Calculated properties

| Crystal | Space group | Case | Method | Remark | Result |
|---|---|---|---|---|---|
| tetragonal NpAsTe | No. 129 | (100) facet, d_slab = 4.1 Å | r2SCAN meta-GGA | - | surface energy σ 0.40 J m-2 |
| β-Ge3N4 | P63/m | As substituting for N (site 2 of 2), 1 in 24 | r2SCAN meta-GGA | - | cell parameter a 8.172 Å; c-axis lattice parameter 3.093 Å; ⟨dNN⟩ (dopant site, 3-fold coordination) 2.241 Å; relative variation of the volume per atom 3.354 % |
| trigonal W3MoCrN5 | No. 156 | - | GGA-PBEsol | - | near-Fermi-level density of states (DOS, window half-width ≈ 0.4 eV) 0.617 states/eV per atom |
| monoclinic LaSc3Al8 | No. 8 | Mg_Sc (next to 12 Al, 3 La and 1 Sc), 1 of 9 replaced | rev-vdW-DF2 | - | near-Fermi-level density of states (DOS, window half-width ≈ 0.4 eV) 0.567 states/eV per atom |
| L12 NbRu3 | No. 221 | Co_Nb, 1 of 8 replaced | HSE06 hybrid DFT | doubtful | total magnetic moment per cell 2.992 μB |
| Ti2AlO5 | Cmcm | (001) surface, 9.7 Å film | optPBE-vdW | - | WF 3.60 eV |
| Sr2RuRhO6 | R-3 | - | GGA-PBEsol | - | near-Fermi-level density of states (DOS, window half-width ≈ 0.4 eV) 0.450 states/eV per atom; spin polarization ratio near the Fermi energy -6.86 %; highest spin magnetic moment among all atomic sites 1.356 μB |
| rhombohedral IrPd3As8 | No. 148 | (0001) facet, d_slab = 10.4 Å | r2SCAN meta-GGA | - | near-Fermi-level density of states (DOS, window half-width ≈ 0.2 eV) 0.481 states/eV per atom |
| tetragonal W4Mo5 | No. 139 | (110) facet, d_slab = 6.7 Å | HSE06 hybrid DFT | - | near-Fermi-level density of states (DOS, window half-width ≈ 0.2 eV) 0.643 states/eV per atom |
| BaCaBiBr | R-3m | - | HSE06 hybrid DFT | - | calculated minimum direct energy gap 2.449 eV |
| tetragonal SrCo2PAs | No. 107 | Ir_Co, 1 of 10 replaced | PBEsol+DMFT | - | highest long-lived on-site d-electron moment in the paramagnetic (PM) phase 0.281 μB; maximum instantaneous local moment of a d shell 1.411 μB |
| tetragonal Sr4Au4BiSb | No. 83 | - | r2SCAN+SOC | - | average volume per atom 28.2 Å^3/atom |
| tetragonal Mg2HgZn2Se5 | No. 119 | (100) facet, d_slab = 4.1 Å | PBEsol+D3 | - | calculated minimum direct energy gap 2.190 eV |
| trigonal UV2O6 | No. 162 | (11-20) facet, d_slab = 9.9 Å | HSE06 hybrid DFT | doubtful: it includes the strain energy of another functional's geometry | surface energy σ 0.60 J m-2 |
| trigonal InGa7Se5S3 | No. 156 | neutral V_S (site 2 of 3), 48-site supercell | r2SCAN+D3(BJ) | - | avg. 1NN radial relaxation around the defect (+ outward, − inward) -0.323 Å; largest atomic shift in the host crystal 0.324 Å |
| tetragonal Ti5MoZn4 | No. 123 | - | GGA-PBEsol | - | average volume per atom 15.1 Å^3/atom |
| orthorhombic Gd3YCu2O8 | No. 38 | - | r2SCAN meta-GGA | - | magnetization M 1.50 μB per atom |
| tetragonal Ca2Pd4InSb3 | No. 115 | neutral Sb_Ca, 30-site supercell | r2SCAN meta-GGA | - | avg. 1NN radial relaxation around the defect (+ outward, − inward) -0.003 Å; largest atomic shift in the host crystal 0.190 Å |
| tetragonal Ti4CuBi2 | No. 140 | (101) facet, d_slab = 10.9 Å | MACE-MPA-0 (machine-learned potential) | - | surface energy σ 1.27 J m-2 |
| hexagonal HfPtAl | No. 189 | (10-10) facet, d_slab = 12.3 Å | r2SCAN meta-GGA | - | mean distance to the closest neighbouring atom 2.630 Å; extent of the slab's atomic coordinates along the surface normal 10.60 Å; smallest interatomic separation 2.548 Å |
| cubic SrGeF6 | No. 225 | - | HSE06 hybrid DFT | - | calculated minimum direct energy gap 8.678 eV |
| rhombohedral AlP3 | No. 166 | - | GGA-PBEsol | - | elastic modulus C33 111.9 GPa; elastic modulus C44 29.87 GPa; polycrystalline Poisson's ratio ν (Hill average) 0.277; polycrystalline longitudinal elastic wave velocity vl 6.702 km s⁻¹; S-wave velocity of the polycrystalline material 3.720 km s⁻¹; elastic-constant Debye temperature TD 484.3 K |
| tetragonal Sc2RuZn2 | No. 139 | (101) facet, d_slab = 6.3 Å | HSE12s | doubtful: it includes the strain energy of another functional's geometry | surface energy σ 1.80 J m-2 |
| orthorhombic Hf4PtGa3 | No. 25 | - | DFT-LDA | - | near-Fermi-level density of states (DOS, window half-width ≈ 0.4 eV) 0.594 states/eV per atom |
| tetragonal Ru4CuAl5 | No. 123 | - | r2SCAN meta-GGA | - | cell parameter a 3.013 Å; c-axis lattice parameter 14.56 Å; volumetric mass density 7.572 g/cm3; mean distance to the closest neighbouring atom 2.554 Å; smallest interatomic separation 2.501 Å |
| rhombohedral Ti5Ga2N3 | No. 166 | neutral V_Ti (site 2 of 3), 40-atom supercell, referenced to the pure elements | HSE06 hybrid DFT | doubtful: it includes the strain energy of another functional's geometry | formation enthalpy 3.27 eV |
| tetragonal AgTlI2 | No. 140 | neutral I_i, 32-site supercell | HLE16 | - | total magnetic moment per cell 1 μB; highest spin magnetic moment among all atomic sites 0.310 μB |
| monoclinic TaMoReS6 | No. 8 | - | HSE06+D3 | - | calculated minimum direct energy gap 1.736 eV |
| orthorhombic CuCd2GaSe4 | No. 31 | - | PET-OMAD-S+D3(BJ) (machine-learned potential) | - | average volume per atom 23.8 Å^3/atom |
| Ag4Cu5 | Cm | Pd substituting for Cu (site 2 of 5), 1 in 20 | r2SCAN meta-GGA | - | substitutional energy -0.47 eV |
| monoclinic La2Bi2O4TeSe | No. 6 | - | HSE06 hybrid DFT | - | volumetric mass density 7.292 g/cm3; mean distance to the closest neighbouring atom 2.490 Å; cell parameter a 7.015 Å; lattice constant b 4.125 Å; c-axis lattice parameter 7.952 Å; cell angle beta (conventional cell) 107.0 deg |
| monoclinic RuSe2 | No. 12 | sheet, 3 layers thick | HSE06+D3 | - | cleavage energy 0.35 J m-2 |